Simulation summary

| formula | symmetry | method | spacing of the two lowest conduction bands in the spin channel of the CBM [eV] | effective hole mass [m₀] | mdh* [m₀] | valence-band effective DOS at room temperature [cm^-3] | splitting between the top valence band and the next same-spin band [eV] |
|---|---|---|---|---|---|---|---|
| Gd2(BO3)F3 | P21/c, monoclinic | DFT (r2SCAN) | 0.00 | 7.7 | 8.0 | 5.7e+20 | 0.02 |